a 4-atom Ru cluster on CH3-terminated Si(111), with one CH3 per top-layer Si atom (putative global minimum, unreacted with the surface) was studied in HSE06+D3(BJ)//r2SCAN+rVV10 (remark: the same calculation in r2SCAN+rVV10 missed its lab check), where its energy released per atom on forming the adsorbed cluster from free gas-phase atoms (positive if exothermic) equals 2.29 eV.
a cluster of 6 Rh atoms on the bare monoclinic HfO2(-111) surface (putative global minimum, unreacted with the surface) was studied in HSE06+D3(BJ)//r2SCAN+rVV10 (remark: the same calculation in r2SCAN+rVV10 missed its lab check), where its energy released per atom on forming the adsorbed cluster from free gas-phase atoms (positive if exothermic) equals 3.34 eV and its E_4 + E_2 − E_N (adsorbed clusters, N the total number of atoms) equals 1.47 eV.
a 2-atom Pt cluster on clean beta-phase Si3N4(0001) (putative global minimum, unreacted with the surface) was studied in GGA-PBEsol (remark: the same calculation in r2SCAN+rVV10 missed its lab check; the program warned about an electronic state; a cluster changed between flat and heaped in this method; the surface is metastable, as it has a lower form), where its energy released per atom on forming the adsorbed cluster from free gas-phase atoms (positive if exothermic) equals 6.18 eV.
Sn_2 cluster on monolayer MoS2 (putative global minimum, unreacted with the surface) was studied in rev-vdW-DF2 (remark: the same calculation in r2SCAN+rVV10 missed its lab check; the program warned about an electronic state), where its energy released per atom on forming the adsorbed cluster from free gas-phase atoms (positive if exothermic) equals 2.04 eV.
the α-Al2O3(0001)-supported Zn_2 cluster (bare support) (putative global minimum, unreacted with the surface) was studied in HSE06+D3(BJ)//r2SCAN+rVV10 (remark: the same calculation in r2SCAN+rVV10 missed its lab check; a much lower form may have been missed), where its energy released per atom on forming the adsorbed cluster from free gas-phase atoms (positive if exothermic) equals 0.58 eV.
Pt_3 on O-terminated TiN(111), O filling every site of the next N layer (putative global minimum, unreacted with the surface) was studied in GGA-PBEsol (remark: the same calculation in r2SCAN+rVV10 missed its lab check; a much lower form may have been missed; rests on an intact structure that is metastable against reacting with the surface; the program warned about an electronic state; an idealized termination), where its energy released per atom on forming the adsorbed cluster from free gas-phase atoms (positive if exothermic) equals 3.65 eV.
Within rev-vdW-DF2, a 5-atom Ni cluster on α-cristobalite SiO2(101) with 4.9 F per nm² (lowest form found, unreacted with the surface) (remark: the same calculation in r2SCAN+rVV10 missed its lab check; the program warned about an electronic state) is found to have an energy released per atom on forming the adsorbed cluster from free gas-phase atoms (positive if exothermic) of 2.60 eV.
Within HSE06+D3(BJ)//r2SCAN+rVV10, nickel cluster (n = 2) on a bare MgO(100) substrate (putative global minimum, unreacted with the surface) (remark: the same calculation in r2SCAN+rVV10 missed its lab check) is found to have an energy released per atom on forming the adsorbed cluster from free gas-phase atoms (positive if exothermic) of 2.04 eV.